Calculated properties

Q: What does HISS give for a (11-20)-oriented surface of NaGeP (space group P6₃mc) (3.6 Å thick) (remark: doubtful: it includes the strain energy of another functional's geometry)?
A: The surface formation energy is 0.54 J m-2.

Task: estimate the HSE12s result for a (110)-oriented surface of Sc₃Te₂S₂ (space group C2/m) (10.7 Å thick) (remark: doubtful: it includes the strain energy of another functional's geometry).
Answer: surface formation energy 0.62 J m-2

Task: estimate the DFT (LDA) result for a (101)-oriented surface of iron diindium tetrasulfide (FeIn₂S₄) (space group I-42m) (14.8 Å thick) (remark: doubtful: it includes the strain energy of another functional's geometry).
Answer: surface formation energy 0.68 J m-2

Task: estimate the DFT-PBEsol result for a (100)-oriented surface of Cs₂TiClBr₅ (space group I4mm) (3.7 Å thick).
Answer: surface formation energy 0.11 J m-2

Q: What does MEAM (force field) give for a (110)-oriented surface of Mn₅FeCo₄ (space group P4/mmm) (7.9 Å thick)?
A: The surface formation energy is 1.63 J m-2.

Q: What does HISS give for a (110)-oriented surface of ordered TaW₀.₂Mo₀.₈ (space group P4/mmm) (9.0 Å thick) (remark: doubtful: it includes the strain energy of another functional's geometry)?
A: The surface formation energy is 3.15 J m-2.

Task: estimate the SCAN+rVV10 result for a (010)-oriented surface of SnHg₃Se₄ (space group Pmn2₁) (15.0 Å thick) (remark: doubtful: it includes the strain energy of another functional's geometry).
Answer: surface formation energy 0.16 J m-2

Task: estimate the DFT-PBEsol result for a (311)-oriented surface of L12 TiPd₃ (space group Pm-3m) (7.0 Å thick).
Answer: surface formation energy 2.24 J m-2

Q: What does vdW-DF-cx give for a (110)-oriented surface of Ta₃W₂Mo (space group P4/mmm) (9.1 Å thick) (remark: doubtful: it includes the strain energy of another functional's geometry)?
A: The surface formation energy is 3.36 J m-2.

Q: What does hybrid DFT (HSE06) give for the (010) surface of BaAgF6 (space group C2/m) (7.7 Å film) (remark: doubtful: it includes the strain energy of another functional's geometry)?
A: The surface formation energy is 0.13 J m-2.

Q: What does r²SCAN+rVV10 give for a (10-10)-oriented surface of Ni₃Au₂CuSn₆ (space group P-31m) (12.2 Å thick)?
A: The surface formation energy is 1.30 J m-2.

Task: estimate the hybrid DFT (HSE06) result for a (110)-oriented surface of MoRh₄ (space group I4/m) (12.8 Å thick) (remark: doubtful: it includes the strain energy of another functional's geometry).
Answer: surface formation energy 2.63 J m-2

Q: What does hybrid DFT (HSE06) give for the (110) surface of MgSc5Ni4 (space group P4/mmm) (8.9 Å film) (remark: doubtful: it includes the strain energy of another functional's geometry)?
A: The surface formation energy is 1.26 J m-2.

Task: estimate the HSE12 result for a (11-20)-oriented surface of Sc₄Zn₃Al (space group R-3m) (4.7 Å thick) (remark: doubtful: it includes the strain energy of another functional's geometry).
Answer: surface formation energy 1.51 J m-2

Q: What does DFT-PBEsol give for a (110)-oriented surface of quaternary Heusler CrFeCoGe (space group F-43m) (4.0 Å thick) (remark: doubtful)?
A: The surface formation energy is 2.14 J m-2.

Q: What does DFT (r2SCAN) give for a (110)-oriented surface of CrGeO₄ (space group I4₁md) (8.8 Å thick)?
A: The surface formation energy is 1.30 J m-2.